First-principles data

| compound | space group | system | functional | remark | result |
|---|---|---|---|---|---|
| tetragonal (P42/nmc) HfO₂ co-doped with Al on 3.12% and Sc on 3.12% of the cation sites, with compensating vacancies on 1.56% of the O sites | - | zero stress, one Hf₃₀AlScO₆₃ special quasirandom structure (SQS) | DFT-r2SCAN | the same calculation in r2SCAN+rVV10 missed its lab check; the tetragonal cell is distorted, and is tetragonal only on average | E − E_Pca2_1 27.3 meV per formula unit |
| gas-phase reaction InEt → InH + C2H4 | - | - | ωB97M-V//PBE0-D3(BJ) | not checked against measurements | one-step activation enthalpy at 298 K 104.5 kJ/mol; Gibbs free energy of activation at 298 K and 1 bar (one step) 108 kJ/mol; Gibbs free energy of activation at 500 K and 1 bar (one step) 110 kJ/mol; Gibbs free energy of activation at 700 K and 1 bar (one step) 112 kJ/mol |
| diamond cubic Si | Fd-3m | interstitial Cu, net spin 0 μB at charge +1 and 1 μB at charge 0 | HISS | depends on the cell's size | ΔQ (+1/0) 0.23 amu^½ Å; max. atomic displacement, +1/0 0.01 angstrom |
| amorphous indium gallium oxide with an atomic In:Ga ratio of 3:1 | - | Ga atom (with a share of the trapped electrons; neighbours O at 1.84, 1.87 and 1.89 Å; nearest metal In at 2.83 Å; 1.77 Å from the defect) at an O vacancy (charge 0; the missing O was bonded to 2 In and 2 Ga; nearest metals Ga at 1.8 Å, In at 1.9 Å, Ga at 2.2 Å, In at 2.7 Å and Ga at 3.3 Å) | LAK ΔSCF on r2SCAN geometries | not checked against measurements; a learned potential made the glass; it may ionize in a larger cell | ΔE_B(Ga 2p) with respect to the pristine-film Ga average -1.01 eV |
| nitrogen-incorporated SiO₂ on Si(001) | - | Si dangling bond (backed by three Si, a model of the Pb1 centre) near the interface, 0.6 angstroms inside the silicon from interface 2 | DFT-HSE06 | one site in one model | total spin magnetic moment (q = +1) 0.00 μB; distance from the Si atom to its nearest bonded neighbour, Si, charge state +1 2.279 angstrom; intrinsic atomic orbital (IAO) partial charge of Si in charge state +1 0.16 e |
| monoclinic La₃RuI₃ (lanthanum ruthenium iodide) | P2₁/m, monoclinic | crystal structure from r2SCAN, cell edges b, a, c in order of increasing length | DFT-PBEsol | without dispersion, so weakly bound layers or chains may lie too far apart; its Fermi surface is small, so slight doping could change this greatly; it has a gap, or nearly one, in some functional, so may be no metal | ⟨v_F⟩ 2.98 ×10⁵ m/s |
| C at the Σ7 (321) symmetric tilt boundary with a [1̄11] tilt axis in fcc rhodium | - | interstitial solute, 1.23×10¹⁴ atoms/cm² | DFT-r2SCAN | - | shortest C-Rh contact 1.95 angstrom; Bader charge of the C solute -0.52 e; grain boundary expansion relative to the clean boundary, measured along the boundary normal 0.09 angstrom |
| gas-phase reaction SiF3Br → SiF2Br + F | - | - | PBE0-D3(BJ) | - | bond strength as the dissociation enthalpy at T = 298 K 635.3 kJ/mol; ΔS_rxn at 298 K and 1 bar 156 J/(mol K) |
| H interstitial in amorphous In-Ga-Zn-O (In:Ga:Zn = 5:1:6) | - | independent structural model 2 with 162 atoms | HSE06 (relaxed in HSE06) | a learned potential made the glass; the activation energy is too high, to judge by measurements | E_m (long-range, from the deepest site), q = +1 1.11 eV |
| OH-terminated amorphous SiO₂ (4.1 OH nm⁻²) | - | reaction OH* + phenol → OPh* + H2O, 1.45 nm² surface unit cell | r2SCAN+rVV10 | one patch of a glass that a learned potential made; the slab has a lower form | d(Si–O) of the new bond in the product 1.63 angstrom |
| hydroxylated monoclinic HfO₂(1̄11) slab carrying 2.3 bridging and 2.3 terminal OH groups per square nanometer | - | band of the bend of OH bonded to two Hf (the 3rd highest in wavenumber of 5 such; one mode per cell) at the reacting site before the step O-H* + O-HfCl3* → (O)2HfCl2* + HCl (earlier: HfCl4 binds at O-H and loses Cl as HCl), 1.3 nm² supercell | r2SCAN+rVV10 | not checked against measurements | infrared band strength per cell for out-of-plane polarisation 73 km/mol |
| reaction Al(acac)(CH3)2* → Al(acac)(CH3)* + CH3* on Al/Sc-terminated Al3Sc(111) | - | acac: acetylacetonate | RPBE//rev-vdW-DF2 | this method puts whole depositions too far uphill | reaction energy with each species adsorbed separately -0.18 eV |